formula, system, theory, remark, result
a-InGaZnO (In:Ga:Zn = 2:1:1), "In atom (with a share of the trapped electrons; neighbours O at 2.05, 2.12 and 2.16 Å; nearest metal Ga at 2.69 Å; 1.92 Å from the defect) at an O vacancy (charge 0; the missing O was bonded to 1 In, 1 Ga and 1 Zn; nearest metals Ga at 1.5 Å, In at 1.9 Å, Zn at 2.5 Å, Ga at 3.4 Å and Zn at 3.5 Å)", LAK on r²SCAN geometries, "such values missed their lab check, which had only other elements; a learned potential made the glass; the sign means little, as η is near 1", indium-115 quadrupolar coupling C_Q -191 MHz; η (EFG) 0.95
InGaZnO4 (amorphous), "In atom (bonded to 6 O; 3.63 Å from the defect) at an O vacancy holding one H (charge +1; as H on metal; the missing O was bonded to 3 In and 1 Ga; nearest metals In at 1.9 Å, In at 2.1 Å, Ga at 2.4 Å, In at 2.4 Å and Ga at 3.3 Å)", LAK on r²SCAN geometries, "such values missed their lab check, which had only other elements; a learned potential made the glass; includes a lasting rearrangement of the glass", indium-115 quadrupolar coupling C_Q 212 MHz
In2O3 (amorphous), "In atom (bonded to 6 O; 2.65 Å from the defect) at interstitial H (charge -1; as a hydroxyl; nearest metals In at 2.6 Å, In at 2.7 Å, In at 2.7 Å, In at 3.2 Å and In at 3.2 Å)", LAK on r²SCAN geometries, "such values missed their lab check, which had only other elements; a learned potential made the glass; it may ionize in a larger cell; metals trap two of the electrons, and in HSE06 such forms are almost never as stable as charge +1; includes a lasting rearrangement of the glass", indium-115 quadrupolar coupling C_Q -215 MHz
amorphous In-Zn oxide (In:Zn = 5:1), "In atom (bonded to 6 O; to 5 O without the defect; 3.02 Å from the defect) at an O vacancy (charge +2; the missing O was bonded to 2 In and 1 Zn; nearest metals In at 1.9 Å, Zn at 2.0 Å, In at 2.2 Å, In at 3.0 Å and In at 3.2 Å)", HSE06 on r²SCAN geometries, "such values missed their lab check, which had only other elements; a learned potential made the glass; the structure isn't a minimum in HSE06; the sign means little, as η is near 1", indium-115 quadrupolar coupling C_Q -225 MHz
a-InGaZnO (In:Ga:Zn = 10:1:1), "In atom (bonded to 5 O; 3.86 Å from the defect) at an O vacancy (charge 0; the missing O was bonded to 2 In and 1 Ga; nearest metals In at 1.7 Å, In at 1.8 Å, Ga at 2.2 Å, In at 3.6 Å and Zn at 3.8 Å)", r2SCAN, "such values missed their lab check, which had only other elements; a learned potential made the glass; it may ionize in a larger cell", indium-115 quadrupolar coupling C_Q -119 MHz; η (EFG) 0.88